| Compound | Case | Method | Remark | Result |
|---|---|---|---|---|
| polar Pca2₁ phase of Hf0.5Zr0.5O2 with 6.25 cat.% Pb and compensating vacancies on 3.12% of O sites | no applied stress, one quasirandom Hf15Zr15Pb2O62 supercell, single-domain homogeneous reversal, Pbcm-mediated, O crossing from one side of the cation planes to the other | LDA | the same calculation in r2SCAN+rVV10 missed its lab check; real films switch at far lower fields | intrinsic coercive field from the maximum slope of the switching path, forward 16.4 MV/cm; intrinsic coercive field from the maximum slope of the switching path, backward 16.2 MV/cm |
| the gas-phase reaction Si3H8 + NH3 → SiH(SiH3)2(NH2) + H2 | - | ωB97M(2)//PBE0-D3(BJ) | - | 298 K reaction enthalpy -20.9 kJ mol⁻¹ |
| bare TiN(100) surface | reaction [C2H5O]* + MoO2Cl2 → Cl* + [C2H5O]MoO2Cl at a full inhibitor layer of ethanol (bound by EtOH → C2H5O* + ½ H2; 6.7 per nm²), in-plane cell area 1.78 nm², pressure of the gas 10 Pa | transition-state theory on rev-vdW-DF2//r²SCAN+rVV10 | not checked against measurements; its electronic state is in doubt; the adsorbed precursor is ionized, so this holds only at about one per cell; with estimated vibrations | activation energy of the reaction from the adsorbed state, from the local Arrhenius slope at 400 °C 1.75 eV; common logarithm of the forward reaction rate coefficient (per second, from the adsorbed state) at 400 °C -2.6 |
| the aqueous oxidation of the Si-Si bond of Si(SiH3)(CH3)(OH)-SiH3 (a cluster model of silicon with carbon) by peracetic acid | 3 further explicit waters, etchant at 1 mol/L, multistep oxidation | ωB97M-V/C-PCM//B3LYP-D4 | this method missed its lab check | Δ‡G at 25 °C (greatest increase from the reactants or any preceding local minimum) 103.7 kJ mol⁻¹; log10 of the pseudo-first-order Eyring rate constant per bond in s⁻¹ at 25 °C and 1 mol/L etchant -5.4 |